Compound	System	Method	Remark	Result
SiO2 on Si0.5Ge0.5(001) biaxially strained to the Si lattice constant	model's 9 Si atoms bonded to two O, one Ge and one Si in the Si0.5Ge0.5 in a stack	PBEsol on HSE06 geometries	atoms' shifts narrowly missed their lab check; one small model of the interface; the alloy is an ordered stand-in; the frozen core made Si's shifts 12% too large in test molecules	mean initial-state Si 2p binding-energy shift (relative to the mean line inside the Si0.5Ge0.5) 0.96 eV; lowest initial-state Si 2p binding-energy shift (relative to the mean line inside the Si0.5Ge0.5) 0.60 eV; highest initial-state Si 2p binding-energy shift (relative to the mean line inside the Si0.5Ge0.5) 1.20 eV
Si4O5N2 on (001)-oriented Si	model's 3 Si atoms bonded to three N and one O in the amorphous Si4O5N2 in a stack	PBEsol on HSE06 geometries	atoms' shifts narrowly missed their lab check; one small model of the interface; the frozen core made Si's shifts 12% too large in test molecules; includes this model's interface dipole	mean initial-state Si 2p binding-energy shift (relative to the mean line inside the Si) 0.85 eV; lowest initial-state Si 2p binding-energy shift (relative to the mean line inside the Si) 0.74 eV; highest initial-state Si 2p binding-energy shift (relative to the mean line inside the Si) 0.91 eV
SiO2/Si3N4	model's 9 Si atoms bonded to three O and one N in the amorphous SiO2 in a stack	PBEsol on HSE06 geometries	atoms' shifts narrowly missed their lab check; one small model of the interface; the frozen core made Si's shifts 12% too large in test molecules; includes this model's interface dipole	mean initial-state Si 2p binding-energy shift (relative to the mean line inside the amorphous Si3N4) 0.41 eV; lowest initial-state Si 2p binding-energy shift (relative to the mean line inside the amorphous Si3N4) -0.02 eV; highest initial-state Si 2p binding-energy shift (relative to the mean line inside the amorphous Si3N4) 0.93 eV
model structure 3 for the SiO2-on-Si(001) system	model's 3 Si atoms bonded to three Si and one H in the Si in a stack	PBEsol on HSE06 geometries	atoms' shifts narrowly missed their lab check; one small model of the interface; the frozen core made Si's shifts 12% too large in test molecules	mean initial-state Si 2p binding-energy shift (relative to the mean line inside the Si) -0.28 eV; lowest initial-state Si 2p binding-energy shift (relative to the mean line inside the Si) -0.41 eV; highest initial-state Si 2p binding-energy shift (relative to the mean line inside the Si) -0.08 eV
La-doped HfO2/SiO2/Si(001)	model's 13 Si atoms bonded to four O in the amorphous SiO2 on the channel's upper face in a stack	PBEsol on HSE06 geometries	atoms' shifts narrowly missed their lab check; one small model of the interface; the frozen core made Si's shifts 12% too large in test molecules; includes this model's interface dipole	mean initial-state Si 2p binding-energy shift (relative to the mean line inside the Si) 1.40 eV; lowest initial-state Si 2p binding-energy shift (relative to the mean line inside the Si) 0.55 eV; highest initial-state Si 2p binding-energy shift (relative to the mean line inside the Si) 1.95 eV
o-phase HfO2(100) on an amorphous SiO2 layer	model's 36 Si atoms bonded to four O in the amorphous SiO2 in a stack	PBEsol on HSE06 geometries	atoms' shifts narrowly missed their lab check; one small model of the interface; the frozen core made Si's shifts 12% too large in test molecules	mean initial-state Si 2p binding-energy shift (relative to the mean line inside the amorphous SiO2) -0.07 eV; lowest initial-state Si 2p binding-energy shift (relative to the mean line inside the amorphous SiO2) -0.60 eV; highest initial-state Si 2p binding-energy shift (relative to the mean line inside the amorphous SiO2) 0.40 eV
nitrided SiO2 on the (11-20) face of 4H-SiC	model's 25 Si atoms bonded to four O in the amorphous SiO2 in a stack	PBEsol on HSE06 geometries	atoms' shifts narrowly missed their lab check; one small model of the interface; the frozen core made Si's shifts 12% too large in test molecules; includes this model's interface dipole	mean initial-state Si 2p binding-energy shift (relative to the mean line inside the 4H-SiC) 0.99 eV; lowest initial-state Si 2p binding-energy shift (relative to the mean line inside the 4H-SiC) 0.66 eV; highest initial-state Si 2p binding-energy shift (relative to the mean line inside the 4H-SiC) 1.30 eV
a-Al2O3/a-Si3N4 stack	model's 8 Si atoms bonded to three N and one O in the amorphous Si3N4 in a stack	PBEsol on HSE06 geometries	atoms' shifts narrowly missed their lab check; one small model of the interface; the frozen core made Si's shifts 12% too large in test molecules	mean initial-state Si 2p binding-energy shift (relative to the mean line inside the amorphous Si3N4) 0.28 eV; lowest initial-state Si 2p binding-energy shift (relative to the mean line inside the amorphous Si3N4) -0.23 eV; highest initial-state Si 2p binding-energy shift (relative to the mean line inside the amorphous Si3N4) 1.16 eV
Al2O3 on (001)-oriented Si	model's 88 Si atoms bonded to four Si in the Si in a stack	PBEsol on HSE06 geometries	atoms' shifts narrowly missed their lab check; one small model of the interface; the frozen core made Si's shifts 12% too large in test molecules	mean initial-state Si 2p binding-energy shift (relative to the mean line inside the Si) -0.04 eV; lowest initial-state Si 2p binding-energy shift (relative to the mean line inside the Si) -0.61 eV; highest initial-state Si 2p binding-energy shift (relative to the mean line inside the Si) 0.24 eV
Si3N4/GaN (polar faces)	model's 2 Si atoms bonded to three N and one H in the amorphous Si3N4 in a stack	PBEsol on HSE06 geometries	atoms' shifts narrowly missed their lab check; one small model of the interface; the frozen core made Si's shifts 12% too large in test molecules	mean initial-state Si 2p binding-energy shift (relative to the mean line inside the amorphous Si3N4) -0.45 eV; lowest initial-state Si 2p binding-energy shift (relative to the mean line inside the amorphous Si3N4) -0.72 eV; highest initial-state Si 2p binding-energy shift (relative to the mean line inside the amorphous Si3N4) -0.18 eV
Al2O3 on SiO2/Si(001)	model's 10 Si atoms bonded to two O and two Si in the Si in a stack	PBEsol on HSE06 geometries	atoms' shifts narrowly missed their lab check; one small model of the interface; the frozen core made Si's shifts 12% too large in test molecules	mean initial-state Si 2p binding-energy shift (relative to the mean line inside the Si) 0.95 eV; lowest initial-state Si 2p binding-energy shift (relative to the mean line inside the Si) 0.64 eV; highest initial-state Si 2p binding-energy shift (relative to the mean line inside the Si) 1.26 eV
HfO2/SiO2 bilayer on (001)-oriented Si0.75Ge0.25 epitaxially strained to the Si lattice	model's 13 Si atoms bonded to four O in the amorphous SiO2 on the channel's lower face in a stack	PBEsol on HSE06 geometries	atoms' shifts narrowly missed their lab check; one small model of the interface; the alloy is an ordered stand-in; the frozen core made Si's shifts 12% too large in test molecules; includes this model's interface dipole	mean initial-state Si 2p binding-energy shift (relative to the mean line inside the Si0.75Ge0.25) 1.54 eV; lowest initial-state Si 2p binding-energy shift (relative to the mean line inside the Si0.75Ge0.25) 0.72 eV; highest initial-state Si 2p binding-energy shift (relative to the mean line inside the Si0.75Ge0.25) 2.31 eV
ZrO2 on SiO2/Si(001)	model's 80 Si atoms bonded to four Si in the Si in a stack	PBEsol on HSE06 geometries	atoms' shifts narrowly missed their lab check; one small model of the interface; the frozen core made Si's shifts 12% too large in test molecules	mean initial-state Si 2p binding-energy shift (relative to the mean line inside the Si) -0.05 eV; lowest initial-state Si 2p binding-energy shift (relative to the mean line inside the Si) -0.56 eV; highest initial-state Si 2p binding-energy shift (relative to the mean line inside the Si) 0.17 eV
SiO2/Al0.25Ga0.75N (polar faces)	model's 7 Si atoms bonded to three O and one N in the amorphous SiO2 in a stack	PBEsol on HSE06 geometries	atoms' shifts narrowly missed their lab check; one small model of the interface; the frozen core made Si's shifts 12% too large in test molecules	mean initial-state Si 2p binding-energy shift (relative to the mean line inside the amorphous SiO2) -0.14 eV; lowest initial-state Si 2p binding-energy shift (relative to the mean line inside the amorphous SiO2) -0.67 eV; highest initial-state Si 2p binding-energy shift (relative to the mean line inside the amorphous SiO2) 0.68 eV
SiO2 on unstrained Si0.75Ge0.25(001)	model's 3 Si atoms bonded to three O and one Ge in the Si0.75Ge0.25 in a stack	PBEsol on HSE06 geometries	atoms' shifts narrowly missed their lab check; one small model of the interface; the alloy is an ordered stand-in; the frozen core made Si's shifts 12% too large in test molecules	mean initial-state Si 2p binding-energy shift (relative to the mean line inside the Si0.75Ge0.25) 1.20 eV; lowest initial-state Si 2p binding-energy shift (relative to the mean line inside the Si0.75Ge0.25) 0.94 eV; highest initial-state Si 2p binding-energy shift (relative to the mean line inside the Si0.75Ge0.25) 1.36 eV
Si3N4 on the polar faces of Al0.25Ga0.75N	model's 47 Si atoms bonded to four N in the amorphous Si3N4 in a stack	PBEsol on HSE06 geometries	atoms' shifts narrowly missed their lab check; one small model of the interface; the frozen core made Si's shifts 12% too large in test molecules	mean initial-state Si 2p binding-energy shift (relative to the mean line inside the amorphous Si3N4) -0.02 eV; lowest initial-state Si 2p binding-energy shift (relative to the mean line inside the amorphous Si3N4) -0.94 eV; highest initial-state Si 2p binding-energy shift (relative to the mean line inside the amorphous Si3N4) 1.06 eV